DFT results

* HgPbSeTe (P3m1, #156): PBE mean atomic volume 39 A^3/atom